- Mn2FeCoNi2 (P3m1), [11-20], [1-100] shear strain component = +1.5%: SevenNet-l3i5 (machine-learned potential) energy relative to the unstrained structure 0.846 meV atom⁻¹, shear stress τ 1.560 GPa
- CsCl-type TiRu, [110], [001] shear strain component = +2.25%: LDA density of states within about 0.2 eV of the Fermi energy 0.262 states/eV per atom, ⟨vF⟩ 7.126 10⁵ m/s
- Ag2HgSiS3Se (Cm): LDA (remark: doubtful: the gap is so narrow that the bands may be inverted) mh* (harmonic average over directions) 0.904 m_e
- Ca4Zr3O10 (I4/mmm), 4 GPa: LDA calculated Eg (direct) 3.338 eV
- V2Sn3S6Se4 (P3m1), +1% uniaxial strain parallel to [11-20]: rev-vdW-DF2 (remark: doubtful: the cells may differ in a second way, such as a distortion that only some of them made, so their differences needn't come from the stated change) density of states within about 0.4 eV of the Fermi energy 0.410 states/eV per atom
- Zr2Mo2C3 (R-3m): RPA@r²SCAN enthalpy of formation -0.29 eV atom⁻¹
- WCo3Si5 (I-4m2), -0.8% isotropic strain within the (001) plane: HSE06 calculated Eg 0.00 eV
- Sr2CaB2Se6 (C2/m), on the lattice of Ba2CaB2Se6: HSE06 conduction-band effective mass 0.86 m_e
- NiB4 (R-3m), +0.8% biaxial strain in the (0001) plane: OFR2 density of states within about 0.2 eV of the Fermi energy 0.177 states/eV per atom, energy relative to the unstrained structure 1.114 meV atom⁻¹, average in-plane stress (tensile positive) 3.249 GPa
- Zr10CrW (P-1), -0.8% isotropic strain within the (001) plane: HISS density of states within about 0.4 eV of the Fermi energy 0.913 states/eV per atom
- SnGeBi4Se8, 2D form: vdW-DF3-opt2 (remark: doubtful) vacuum work function 5.80 eV
- bismuth dioxide (P42/mnm): PBEsol density of states within about 0.2 eV of the Fermi energy 0.380 states/eV per atom, VRH shear modulus G 47.83 GPa, E_VRH 128.2 GPa, energy difference ΔE with respect to the C2/c phase 52.45 meV atom⁻¹, ν_VRH 0.340